Simulation summary

HSE06 on r2SCAN geometries gives an H atom (of a hydroxyl; nearest O at 0.970 and 2.75 Å; its O has In at 2.18 Å (which has 5 O), In at 2.23 Å (6 O), In at 2.52 Å (6 O)) at interstitial H (charge +1; as a hydroxyl; nearest metals In at 2.6 Å, In at 2.6 Å, In at 2.8 Å, Ga at 3.3 Å and In at 3.3 Å) in amorphous form of InGaZnO₄ (remark: such values missed their lab check, which had only other elements; a learned potential made the glass) a ²H C_Q of 0.293 MHz and an asymmetry ηQ of the quadrupole coupling tensor of 0.06. r2SCAN predicts that an N dangling bond (backed by two Si) with O in place of the N near the interface of nitrided SiO2 on Si0.75Ge0.25(110) strained to Si (0.2 Å into the Si0.75Ge0.25 from interface 2) (remark: one site in one model; the defect moves or rebonds away from this site; not checked against measurements) has a passivation reaction energy (negative if exothermic) exchanging atoms with O2 molecules and N2 molecules (Fermi level at mid-gap of Si0.75Ge0.25) of -3.55 eV. r2SCAN with spin–orbit coupling predicts that L12 ScIr₃ (remark: not checked against measurements) has a ballistic conductance per unit area across the (001) plane of 1.06 ×10¹⁵ S/m², a ballistic conductance per unit area across the (110) plane of 1.07 ×10¹⁵ S/m², a ballistic conductance per unit area across the (111) plane of 1.07 ×10¹⁵ S/m² and a ballistic conductance per area, mean over all planes of 1.07 ×10¹⁵ S/m². binary-encounter-Bethe (BEB) theory on Hartree-Fock orbitals with an ωB97M-V threshold gives gaseous PF5 (name: phosphorus pentafluoride) (remark: not checked against measurements; its ionization threshold is unsure) a 20 eV total electron ionisation (EI) cross-section of 0.316 Å², a 30 eV total electron ionisation (EI) cross-section of 2.15 Å², a 50 eV total electron ionisation (EI) cross-section of 4.69 Å², a 70 eV total electron ionisation (EI) cross-section of 5.93 Å², a 100 eV total electron ionisation (EI) cross-section of 6.65 Å² and a 200 eV total electron ionisation (EI) cross-section of 6.41 Å². r2SCAN+rVV10//rev-vdW-DF2 predicts that the reaction Ru(acac)3* + O* → Ru(acac)2* + CH3C(O)2CHC(CH3)O* on Ru(10-15) (acac: acetylacetonate) (remark: this method puts whole depositions too far uphill) has a reaction energy with each species adsorbed separately of -0.84 eV. PBE0-D3(BJ)//ωB97X-D3(BJ) gives gaseous SiPhF3 (name: trifluoro(phenyl)silane) (remark: not checked against measurements; the ion is at best metastable) an anion VDE of 0.35 eV. r2SCAN gives a substrate-free layer, 3.07 nm thick, parallel to the (111) plane of Al₃Sc (Pm3̄m, #221) (slab of 13 atomic layers, ordered N adlayer (3.5 atoms/nm²) on the top surface, 300 K, transport along [101̄], projected onto atomic spheres) a relative contribution of atomic layer 6 from the top (aluminum and scandium) to the ballistic conductance of 8.4 %, a relative contribution of atomic layer 7 from the top (aluminum and scandium) to the ballistic conductance of 8.0 %, a relative contribution of atomic layer 8 from the top (aluminum and scandium) to the ballistic conductance of 8.1 %, a relative contribution of atomic layer 9 from the top (aluminum and scandium) to the ballistic conductance of 7.9 %, a relative contribution of atomic layer 10 from the top (aluminum and scandium) to the ballistic conductance of 6.7 % and a relative contribution of atomic layer 11 from the top (aluminum and scandium) to the ballistic conductance of 6.5 %. r2SCAN+rVV10 predicts that the reaction SiCl4(g) → SiCl3* + Cl* (dissociative adsorption) at two bonded surface atoms (bare Ge and bare Ge) on otherwise H-passivated Ge(110) surface (slab model with a 1.36 nm² lateral cell) has a zero-point vibrational energy (ZPVE) correction to the barrier height, measured from the adsorbed state of 0.00 eV, a change in the transition-state energy on including ZPE, versus separated reactants of 0.01 eV, a ZPE contribution to the adsorption energy of the precursor state before reaction of 0.01 eV and a ΔZPE of reaction (separated reactants → product) of 0.03 eV. harmonic transition-state theory on optB88-vdW//rev-vdW-DF2 predicts that bond cleavage in Mo(NH₃)Cl* yielding Mo(NH₂)Cl* and H* on the Mo/N-terminated (001) facet of β-phase Mo₂N (remark: the same calculation in rev-vdW-DF2 missed its lab check on barriers; the program warned about an electronic state) has a log10 kb (s⁻¹ per site, unit coverages) at 300 °C of -2.0. r2SCAN+rVV10 gives one CH4 molecule in low-density amorphous SiO₂ (TS geometry at one supercell's bottleneck, ringed by 9 Si and 9 O atoms and centred 2.6 Å from the nearest atom of the empty host, with a closest H–O contact of 2.38 Å) (remark: the glass is a bond-switching model) a highest harmonic frequency from the guest-only partial Hessian of 3190 1/cm, a 2nd highest harmonic frequency from the guest-only partial Hessian of 3180 1/cm, a harmonic vibrational frequency of the guest's 3rd highest mode with the glass atoms frozen of 3150 1/cm, a harmonic wavenumber ν̃ of the 4th highest guest mode in a rigid glass matrix of 3050 1/cm, a harmonic wavenumber ν̃ of the 5th highest guest mode in a rigid glass matrix of 1550 1/cm and a harmonic wavenumber ν̃ of the 6th highest guest mode in a rigid glass matrix of 1540 1/cm. rev-vdW-DF2 gives Ta(NH2)Cp(CO) adsorbed on N-terminated ε-TaN(10-11) a Bader charge on the adsorbate (net) of -0.50 e, a ΔWF on adsorption, 1.12 nm² per adsorbate of -0.59 eV and an upper end of the adsorbate's harmonic vibrational spectrum of 3409 1/cm. r2SCAN + Landauer transport gives the Ru/a-RuO₂/Ru junction with an approximately 7 Å film of melt-quenched RuO₂ between hcp Ru(0001) slabs (mean of 3 small-cell samples, bottom→top, close-packed rows parallel) (remark: this method missed its lab check on sharp joins of pure metals; a learned potential made the glass; the film has reacted with the leads) a RA of 3.32 fΩ m². r2SCAN with HSE06 band edges predicts that F substituting for O in tetragonal GeO₂ (remark: a further charge may be stable; this method missed its lab check) has a highest thermodynamically stable charge state of 1 e and a lowest stable charge state q of 0.00 e. r2SCAN predicts that a-HfO₂/a-InGa₃Zn₂O₈ interface with a nearby oxygen vacancy (5.5 Å into the amorphous HfO2 from interface 2, total charge +2, reaction: H in the O vacancy + H on a nearby anion → the vacancy + H2) (remark: one path at one site in one model; not checked against measurements) has a forward reaction barrier of 1.66 eV, an Ea,rev of 0.06 eV and a reaction energy ΔEr (EFS − EIS) of 1.60 eV. r2SCAN+rVV10 gives one Pt atom on free-standing monolayer 1H-MoS2 with a 21.8° tilt boundary of pentagons and heptagons, with Mo-Mo bonds (where it lands, in a periodic sheet of 120 atoms) (remark: the cell has a second, opposite boundary) a highest occupied eigenvalue aligned to the electrostatic vacuum potential on the atom's side of -5.38 eV and an E_LUMO − E_vac (atom side) of -5.26 eV. HSE06 predicts that Fe substituting for Ti in rutile TiO₂ (P4₂/mnm, #136) (charge +1, spin 3/2, about C2v symmetry, nucleus: Ti with 6 O at 1.92 to 2.02 Å, 2.94 Å from the atom with the most spin, mean of 2 alike) (remark: hardly checked against measurements for such a metal; this charge is never the stable one; the ground state is unsure) has an A_iso(⁴⁷Ti) of -2.62 MHz and an anisotropic HFCC b(⁴⁷Ti) in A∥ = A_iso + 2b of -0.41 MHz. r2SCAN+rVV10 gives the 180° domain wall parallel to (213̄0) in CuI (wurtzite, P6_3mc) (IDB* with kinks 2.5 u.c. apart, migration step = shift of the existing kinks, +3% biaxial strain ⊥ c) (remark: not checked against measurements; small changes of the gap are unreliable) a theoretical energy band gap (of a single domain, on the supercell's k-mesh) of 1.7 eV, a theoretical energy band gap (with the walls, on the supercell's k-mesh) of 1.6 eV, a VBM shift relative to a single domain of -0.04 eV and a conduction band edge energy referenced to the single-domain conduction band edge of -0.05 eV. r2SCAN+rVV10 predicts that NH₂ on bare TiN(111) (Ti termination) (undissociated, 1.08 molecules/nm²) (remark: the slab's magnetism is unchecked; the slab's magnetism is probably much exaggerated) has an adsorption-induced deformation energy of the surface of 0.04 eV, a deformation energy of the adsorbate of 0.01 eV, an interaction energy of the strained adsorbate and surface in the distortion/interaction analysis of -4.45 eV, a change in nonlocal dispersion energy on adsorption of -0.15 eV, a change in zero-point vibrational energy on adsorption of 0.12 eV and a highest normal-mode wavenumber of the adsorbate in the harmonic approximation of 3349 1/cm. r2SCAN+rVV10 predicts that polar orthorhombic (Pca21) Hf0.5Zr0.5O2 with Ti on 6.25% of the cation sites (stress-free, one quasi-random Hf15Zr15Ti2O64 cell, single domain, axis 1 the long one and 3 along the polarization as counted from fluorite) (remark: not checked against measurements) has a piezoelectric stress coefficient e33 of -1.80 C/m2, a piezoelectric stress coefficient e31 of -2.44 C/m2, a piezoelectric stress coefficient e32 of -2.06 C/m2, a piezoelectric stress coefficient e15 of -0.43 C/m2 and a piezoelectric stress coefficient e24 of 0.68 C/m2. PBE0-D3(BJ)/SMD//B3LYP-D4 predicts that the reaction of HCl with Sc(OH)₂(H₂O)–OSc(OH)₂(H₂O) (model compound for Sc₂O₃) that cleaves the Sc–O linkage in aqueous solution (with 3 extra waters treated explicitly, 1 mol L⁻¹ preassembled etchant, metal first coordinates the incoming group) (remark: this method missed its lab check; the metal has fewer neighbors than in many solids, so may react far more easily than its film; the metal may hold too few waters; ωB97M-V's barriers on metals are below measured ones; forms with a further bridge, which can be much lower, were left out) has a largest free energy barrier at 25 °C measured from the reactants or any preceding minimum of 51.1 kJ/mol and a log10 of the Eyring rate constant per bond (s⁻¹) at 25 °C and 1 M preassociated etchant of 3.8. r2SCAN predicts that NiAl (Pm3̄m, #221) (compression ∥ [110], all other σij = 0) has a Young's modulus E in the linear elastic regime of 223 GPa. PBEsol + Boltzmann transport predicts that D022 Al3Hf(112) with one adsorbed C atom per cell (116 Å² surface cell) (remark: the same calculation in r2SCAN missed its lab check on pure metals) has a diffusivity of surface scattering, 1 - p (0 if perfectly specular) of 0.905, a Δρ·d per surface, thick-film limit, averaged over current directions of 23.93 μΩ cm nm, an excess resistivity × film thickness per surface, thick-film limit, for current flow along [111̄] of 30.32 μΩ cm nm, an excess resistivity × film thickness per surface, thick-film limit, for current flow along [11̄0] of 17.57 μΩ cm nm, a diffuse scattering cross section per defect of 22.3 Å² and a surface-defect resistivity increase times thickness, referred to the clean surface, per 1 nm⁻² of defects of 5.89 μΩ cm nm. PBEsol on r2SCAN+rVV10 geometries predicts that an unsupported 8-cation-layer Hf₀.₅Zr₀.₅O₂ (111) slab cleaved from the monoclinic P21/c phase (interleaved Hf and Zr planes, each face modified by 4 replacement(s) of one O with 2 F per 49 Å² cell) (remark: not checked against measurements) has a surface energy per unit area (mean of both faces, relative to the crystal and free HF and H2O at 0 K) of -0.7 J m⁻², a ΔE vs. bulk m-phase (P21/c) and free HF and H₂O at 0 K of -133.7 meV per cation, an E_sub per substitution of 2 F for one O on the pristine slab, using HF and producing H₂O (negative when energetically favoured) of -1.559 eV and an absolute difference in E_vac between the top and bottom surfaces of 0.01 eV. HSE06 on r2SCAN geometries predicts that an O atom (bonded to 3 In and 1 Zn; 3.82 Å from the defect) at interstitial H (charge +1; as a hydroxyl; nearest metals Zn at 2.2 Å, Zn at 2.3 Å, In at 2.7 Å, In at 2.7 Å and In at 2.8 Å) in amorphous In-Ga-Zn-O (In:Ga:Zn = 4:1:1) (remark: such values missed their lab check; a learned potential made the glass; includes a lasting rearrangement of the glass) has a ¹⁷O quadrupolar coupling constant C_Q of 4.08 MHz.